DFT results

[r2SCAN meta-GGA] Sc2Ni4Pd2B [P4/mmm]: permittivity at 633 nm (ε1) = -0.29, permittivity at 633 nm (ε2) = 29
[r2SCAN meta-GGA] lacunar spinel GaV4Se8 [F-43m, #216]: permittivity at 633 nm (ε1) = 14, permittivity at 633 nm (ε2) = 9.8
[r2SCAN meta-GGA] La2PdSn2 [C2/m, #12]: permittivity at 633 nm (ε1) = 4.6, permittivity at 633 nm (ε2) = 15
[r2SCAN meta-GGA] Sr2CuAl7 [P-4m2, #115]: permittivity at 633 nm (ε1) = 1.3, permittivity at 633 nm (ε2) = 31
[r2SCAN meta-GGA] CaLaZn2Si2 [P-3m1]: permittivity at 633 nm (ε1) = 7.4, permittivity at 633 nm (ε2) = 21
[r2SCAN meta-GGA] W4Mo3 [C2/m, #12]: permittivity at 633 nm (ε1) = 5.0, permittivity at 633 nm (ε2) = 29
[r2SCAN meta-GGA] CuAu2Zn [P4/mmm, #123]: permittivity at 633 nm (ε1) = -13, permittivity at 633 nm (ε2) = 5.0
[r2SCAN+rVV10] BaAgAuBi2 [P21/m]: permittivity at 633 nm (ε1) = 1.4, permittivity at 633 nm (ε2) = 16
[r2SCAN meta-GGA] Mg6Pt [Cmcm, #63]: permittivity at 633 nm (ε1) = -22, permittivity at 633 nm (ε2) = 15
[r2SCAN meta-GGA] Ba3BiSb2O9 [P-3m1, #164]: permittivity at 633 nm (ε1) = 3.2, permittivity at 633 nm (ε2) = 1.7
[r2SCAN meta-GGA] ErNiSi3 [Cmmm]: permittivity at 633 nm (ε1) = 8.1, permittivity at 633 nm (ε2) = 20
[r2SCAN meta-GGA] Mg3PdAu2Ga3 [P-62m]: permittivity at 633 nm (ε1) = -14, permittivity at 633 nm (ε2) = 16
[r2SCAN meta-GGA] CsCl-type ErMg: permittivity at 633 nm (ε1) = -3.3, permittivity at 633 nm (ε2) = 17
[r2SCAN meta-GGA] Zr6CP2 [C2/m]: permittivity at 633 nm (ε1) = 4.3, permittivity at 633 nm (ε2) = 19
[r2SCAN meta-GGA] Sc5As4S [I4/m]: permittivity at 633 nm (ε1) = 9.7, permittivity at 633 nm (ε2) = 10
[r2SCAN meta-GGA] χ-Mo5Re24: permittivity at 633 nm (ε1) = 1.9, permittivity at 633 nm (ε2) = 39
[r2SCAN meta-GGA] Mg3IrCu2In3 [P-62m, #189]: permittivity at 633 nm (ε1) = -15, permittivity at 633 nm (ε2) = 24
[r2SCAN meta-GGA] Ba2PdGaAl6 [R-3m]: permittivity at 633 nm (ε1) = 7.5, permittivity at 633 nm (ε2) = 27
[r2SCAN meta-GGA] ScMg5In6 [Immm, #71]: permittivity at 633 nm (ε1) = -18, permittivity at 633 nm (ε2) = 24
[r2SCAN meta-GGA] Ag4SF2 [P2_1/m, #11]: permittivity at 633 nm (ε1) = 7.2, permittivity at 633 nm (ε2) = 3.2
[r2SCAN meta-GGA] BaNi2P4 [Immm]: permittivity at 633 nm (ε1) = 4.3, permittivity at 633 nm (ε2) = 13
[r2SCAN meta-GGA] PdCuSn4 [I4/mcm, #140]: permittivity at 633 nm (ε1) = -18, permittivity at 633 nm (ε2) = 28
[r2SCAN meta-GGA] Ni4Al3Si [R3]: permittivity at 633 nm (ε1) = 9.3, permittivity at 633 nm (ε2) = 16
[r2SCAN meta-GGA] Rh3PdAl4 [P4/mmm, #123]: permittivity at 633 nm (ε1) = -4.0, permittivity at 633 nm (ε2) = 11
[r2SCAN meta-GGA] Sr2Au3Ga4Ge [P-4m2, #115]: permittivity at 633 nm (ε1) = -11, permittivity at 633 nm (ε2) = 17
[r2SCAN meta-GGA] ordered TiIn0.5Ga0.5 [P4/mmm, #123]: permittivity at 633 nm (ε1) = 3.7, permittivity at 633 nm (ε2) = 17
[r2SCAN meta-GGA] Sm2Mo2C3 [C2/m]: permittivity at 633 nm (ε1) = 6.1, permittivity at 633 nm (ε2) = 13
[r2SCAN meta-GGA] YPt5Si2 [Immm, #71]: permittivity at 633 nm (ε1) = 0.72, permittivity at 633 nm (ε2) = 22
[r2SCAN meta-GGA] La2MgCu [P4/mmm, #123]: permittivity at 633 nm (ε1) = -6.9, permittivity at 633 nm (ε2) = 18
[r2SCAN meta-GGA] Hf3NbO [Pm-3m, #221]: permittivity at 633 nm (ε1) = -2.8, permittivity at 633 nm (ε2) = 20
[r2SCAN meta-GGA] CuAl [P212121]: permittivity at 633 nm (ε1) = -22, permittivity at 633 nm (ε2) = 44
[r2SCAN+rVV10] Ba2GaBiSb [Pmmn]: permittivity at 633 nm (ε1) = 6.7, permittivity at 633 nm (ε2) = 10